Computed values

Within r²SCAN molecular dynamics, the recoil ejection of Mo from the surface of N-modified Mo(100) (10.1 N nm⁻² added to the bare surface) (kick along the outward normal to the Mo atom, which has 9 Mo-Mo and 4 Mo-N bonds to the surface and lies 0.25 Å below the highest atom, 0.79 nm² cell at 0 K) (remark: not checked against measurements) is found to have an outward kinetic energy of the emitted molybdenum atom far from the surface, estimated for a recoil of 7.634 eV of 0.23 eV and an outward kinetic energy of the emitted molybdenum atom far from the surface, estimated for a recoil of 10.94 eV of 3.49 eV.
Within HSE06, Al incorporated on the Ge sublattice complexed with N incorporated on the O sublattice in α-quartz germanium dioxide [#152] (in its lowest form at each charge) (remark: the supercell may bias an open shell's anisotropy; not checked against measurements) is found to have a formation energy change ΔE_form of the defect in charge state 0 for a -1.5% hydrostatic change in cell volume of 35 meV, a formation energy change ΔE_form of the defect in charge state 0 for a +1.5% hydrostatic change in cell volume of -37 meV, a change in defect formation energy at -2% biaxial strain in the (001) plane for charge state 0 of 75 meV, a change in defect formation energy at +2% biaxial strain in the (001) plane for charge state 0 of -86 meV, a strain-induced shift in formation energy for the lowest-energy defect orientation, uniaxial stress along [100], -1% strain, q = 0 of -9 meV and a strain-induced shift in formation energy for the lowest-energy defect orientation, uniaxial stress along [100], +1% strain, q = 0 of -33 meV.
interstitial H in amorphous In-Ga-Zn oxide (In:Ga:Zn = 5:1:6) (162-atom sample no. 2, Fermi level at the conduction band minimum, against ½H2) was studied in HSE06 (relaxed in HSE06) (remark: a learned potential made the glass; the activation energy is too high, to judge by measurements), where its formation energy of the most stable site plus percolation barrier for migration, charge +1 equals -0.13 eV.
Within G0W0@ωB97X-D3(BJ)//ωB97X-D3(BJ), gaseous SnCl3(OMe) (name: trichloro(methoxo)tin) (remark: not checked against measurements) is found to have an ionisation energy of occupied level 2, counted from the highest, degenerate levels grouped of 11.8 eV, an ionisation energy of occupied level 3, counted from the highest, degenerate levels grouped of 12.3 eV, an ionisation energy of occupied level 4, counted from the highest, degenerate levels grouped of 12.7 eV, an ionisation energy of occupied level 5, counted from the highest, degenerate levels grouped of 13.0 eV, an ionisation energy of occupied level 6, counted from the highest, degenerate levels grouped of 14.1 eV and an ionisation energy of occupied level 7, counted from the highest, degenerate levels grouped of 15.4 eV.
Within PBEsol, the band of the bend of OH bonded to two Al (mixed with the bend of OH bonded to two Al and Hf; the 3rd highest in wavenumber of 3 such; one mode per cell) at the reacting site before the step O-H* + (O)2HfCl2* → (O)3HfCl* + HCl (earlier: HfCl4 binds at O-H and loses Cl as HCl, then the grafted group loses Cl as HCl to another O-H) on hydroxylated α-Al2O3(0001), with 15.3 bridging OH per nm² (1.4 nm² cell) (remark: not checked against measurements) is found to have an absolute IR intensity A per cell (E-field perpendicular to the surface) of 3.5 km/mol.
Within PBEsol with a finer k-mesh on r²SCAN+rVV10 geometries, an MFM capacitor at V = 0 (film: Pca21 Hf₀.₅Zr₀.₅O₂ (111), both electrodes: Re (0001)) (6 cation planes thick, ordered alloy, hcp Re strained to fit the film, abrupt single-domain model, polarization counted from cubic fluorite) (remark: the same calculation in r2SCAN+rVV10 missed its lab check; includes any change in the interface's bonding) is found to have a change in electron Schottky barrier height on polarization reversal (P away from minus toward the electrode) of -0.13 eV.
Er on In's site in bixbyite In2O3 [Ia-3] (C2-symmetric In site, charge +2) was studied in r²SCAN + T-matrix (remark: not checked against measurements; the defect's scattering is probably a little low; a charged defect's resonance can depend on the cell's size), where its lowest phonon resonance frequency (sharp or broad resonance) in the scattering phase shifts equals 3.9 THz.
An O atom (bonded to 1 In and 3 Ga; to 3 Ga without the defect; 3.33 Å from the defect) at an O vacancy (charge 0; the missing O was bonded to 1 In, 1 Ga and 2 Zn; nearest metals Zn at 1.7 Å, In at 1.7 Å, Zn at 1.8 Å, Ga at 2.4 Å and Ga at 3.6 Å) in amorphous In-Ga-Zn oxide (In:Ga:Zn = 1:4:1) was studied in LAK on r²SCAN geometries (remark: such values missed their lab check; a learned potential made the glass), where its ¹⁷O NMR quadrupolar coupling parameter C_Q equals 3.01 MHz.
Within rev-vdW-DF2, the band of the antisymmetric Pt-O stretch of O bonded to three Pt (2 modes per cell) at the reacting site after the step RuO4 → RuO3* + O* on bare Pt(111) (1.1 nm² cell) (remark: the product may have lower forms) is found to have a mean length of the bonds involved in the stretch of 2.049 Å.
HCOOH* dissociation into COOH* + H* on the Rh(211) surface at an acac coverage of 1.7 nm⁻² (1.78 nm² cell, acac: acetylacetonate) was studied in harmonic transition-state theory on r²SCAN+rVV10//rev-vdW-DF2 (remark: the same calculation in rev-vdW-DF2 missed its lab check on clean surfaces' barriers; no saddle, as the path falls straight to the products; the slab's lower magnetic state isn't used), where its log10 of the forward rate constant in s⁻¹ at 200 °C equals 12.4, its log10 of the forward rate constant in s⁻¹ at 300 °C equals 12.4, its log10 of the forward rate constant in s⁻¹ at 400 °C equals 12.4 and its log10 of the backward rate constant in site⁻¹ s⁻¹ at 300 °C and unit coverages equals 3.2.
Within ωB97M-V//r²SCAN+rVV10, the reaction Ga(Me2amd)3* → Ga vacancy + Ga(Me2amd)3(g) (Me2amd = N,N'-dimethylacetamidinate) at a top Ga atom (originally bonded to 5 F) on amorphous GaF3 (1.39 nm² cell) (remark: not checked against measurements; a state may be metastable; crowded by its periodic images; one site of one small amorphous model) is found to have an energy required for desorption of the etch product of 4.15 eV.
Ir incorporated on the Ti sublattice in tetragonal strontium titanate [#140] (charge +2, spin 3/2, about C1 symmetry, nucleus: Sr with 12 O at 2.66 to 2.83 Å, 3.37 Å from the atom with the most spin) was studied in r²SCAN on HSE06 geometries (remark: some of the distortion may be the host's own), where its C_Q(⁸⁷Sr) equals 13.7 MHz and its Voronoi atomic spin population ρ equals 0.004 electrons.
adsorbed Cl atom on δ-phase Ni₂Si(100) (setting b < a < c) with Ni termination and a precoverage of 3.8 SiCl per nm² (1.05 nm² cell) was studied in optB88-vdW//rev-vdW-DF2 (remark: the same calculation in rev-vdW-DF2 missed its lab check on clean surfaces), where its adsorption energy E_ads (negative = bound) equals -3.30 eV and its adsorption energy relative to that on the clean surface (positive = destabilized) equals 0.20 eV.
A Hf atom (bonded to 5 O at 2.05 to 2.42 Å and 1 Ti at 3.03 Å; 3.8 Å from the defect's centre; 2.7 Å into the orthorhombic Hf0.5Zr0.5O2 from the electrode's outer plane that the polarization points away from) at F on O's site (1.4 Å outside the electrode's outer plane that the polarization points away from) in a stack of orthorhombic Hf0.5Zr0.5O2 between TiN(111) electrodes was studied in r²SCAN ΔSCF (remark: atoms' shifts narrowly missed their lab check; one small model of the interface; atoms move off their sites; the stack's own moments are left out; without the defect, a final state screened by an electron from the metal, up to 1 eV under the poorly screened one; a final state screened by an electron from the metal, up to 1 eV under the poorly screened one; the frozen core made Hf's shifts 21% too large in test molecules), where its Hf 4f binding energy shift with respect to the same atom without the defect equals -0.26 eV.
a wurtzite AlN(0001) film sandwiched between two Pt(111) electrodes under short-circuit boundary conditions (8 cation planes thick, fcc Pt strained to fit the film, single domain, with 1/3 O added for each outermost cation at its top interface, polarized away from the top interface) was studied in TASK on r²SCAN+rVV10 geometries (remark: the same calculation in HSE06 missed its lab check; an electrode reconstructed; an interface reacted), where its electron barrier Φ_e at the interface with negative bound polarization charge equals 4.23 eV, its φ_Bn at the interface where P points from the film into the electrode equals 4.38 eV, its hole SBH at the interface on the tail side of the polarization vector equals 1.78 eV and its hole Schottky barrier height with polarization pointing toward the interface equals 1.63 eV.
the reaction Si₃H₈* → SiH₃SiH₂SiH₂* + H* on Ru/Si-terminated CsCl-type RuSi(110) with 3.1 PF₃ per nm² preadsorbed (0.97 nm² cell) was studied in optB88-vdW//rev-vdW-DF2 (remark: the same calculation in rev-vdW-DF2 missed its lab check on clean surfaces' barriers; an adsorbate has partly split), where its E_a of the reverse step, with the products adsorbed apart as the reference equals 0.38 eV.